First-principles data

| formula | symmetry | case | theory | remark | result |
|---|---|---|---|---|---|
| NASICON-type O12P3RbSn2 | - | excess electron self-trapped as a small polaron | r2SCAN | - | trapping energy 0.64 eV; level position below the CBM 2.30 eV; structural distortion energy ΔE_dist 1.66 eV; activation energy for hopping 0.63 eV |
| GeO4Pd | #12 | excess electron self-trapped as a small polaron | r²SCAN+rVV10 | - | trapping energy 0.22 eV; level position below the CBM 0.95 eV; structural distortion energy ΔE_dist 0.73 eV; activation energy for hopping 0.22 eV |
| Na2CaP2S6·8H2O | #15 | self-trapped hole (STH) | r²SCAN+rVV10 | - | trapping energy 0.50 eV; level position above the VBM 1.45 eV; structural distortion energy ΔE_dist 0.95 eV |
| Br2FLa2N | #72 | self-trapped hole (STH) | r2SCAN | - | trapping energy 0.53 eV; level position above the VBM 1.30 eV; structural distortion energy ΔE_dist 0.77 eV |
| B6O | #166 | self-trapped hole (STH) | r2SCAN | no self-trapped carrier was found | trapping energy 0.00 eV |
| cubic SZn | - | excess electron self-trapped as a small polaron | r2SCAN | no self-trapped carrier was found | trapping energy 0.00 eV |
| CaAcAgTe3 | P21/m | self-trapped electron | r²SCAN+rVV10 | no self-trapped carrier was found | trapping energy 0.00 eV |
| C22H34Cu2I2O4S4 | #12 | excess electron self-trapped as a small polaron | r²SCAN+rVV10 | - | trapping energy 0.48 eV; level position below the CBM 1.83 eV; structural distortion energy ΔE_dist 1.35 eV |
| La2AgP2O | C2/m | self-trapped hole | r2SCAN | no self-trapped carrier was found | trapping energy 0.00 eV |
| calcium aluminum hafnium oxide (Ca2Al2Hf2O9) | #60 | excess electron self-trapped as a small polaron | r2SCAN | - | trapping energy 0.68 eV; level position below the CBM 1.93 eV; structural distortion energy ΔE_dist 1.25 eV; activation energy for hopping 0.12 eV |
| C18H15CrNO3 | #2 | self-trapped hole (STH) | r²SCAN+rVV10 | - | trapping energy 0.26 eV; level position above the VBM 0.61 eV; structural distortion energy ΔE_dist 0.35 eV |
| Ba2F2O9Ti4 | #12 | self-trapped hole (STH) | r2SCAN | - | trapping energy 0.68 eV; level position above the VBM 2.35 eV; structural distortion energy ΔE_dist 1.67 eV |
| zinc tantalum oxide (ZnTa2O6) | #136 | self-trapped hole (STH) | r2SCAN | - | trapping energy 0.40 eV; level position above the VBM 1.66 eV; structural distortion energy ΔE_dist 1.26 eV; activation energy for hopping 0.14 eV |
| lutetium gallium sulfide (Lu5GaS9) | #2 | self-trapped hole (STH) | r2SCAN | - | trapping energy 0.12 eV; level position above the VBM 0.62 eV; structural distortion energy ΔE_dist 0.50 eV |
| O6P2Pt | #53 | self-trapped hole (STH) | r2SCAN | - | trapping energy 0.35 eV; level position above the VBM 0.95 eV; structural distortion energy ΔE_dist 0.60 eV; activation energy for hopping 0.10 eV |
| barium titanium sulfide (Ba2TiS4) | #11 | excess electron self-trapped as a small polaron | r²SCAN+rVV10 | - | trapping energy 0.19 eV; level position below the CBM 0.56 eV; structural distortion energy ΔE_dist 0.37 eV; activation energy for hopping 0.03 eV |